Calculated properties

* ZnHOF (Pmn2$_{1}$): GW (G0W0@r2SCAN) computed VBM–CBM gap 5.76 eV [measured: ZnHOF (Pna21): optical gap = 3.25 eV (298 K, indirect transition assumed, UV-Vis Tauc plot)]